## tetragonal Ge$_{3}$C$_{2}$ (I-4m2), neutral germanium-site vacancy (site 4 of 4), supercell of 50 atoms
DFT-r2SCAN results
average displacement of first-nearest-neighbor atoms away from the defect site: -0.234 angstrom
maximum host-atom displacement: 0.401 angstrom

## monoclinic AlIn$_{7}$Se$_{8}$ (Cm)
PBEsol+D3(BJ) results
remark: doubtful: it includes the strain energy of another functional's geometry
InSe–AlSe mixing energy (P63/mmc endmembers as reference): 3.241 meV atom⁻¹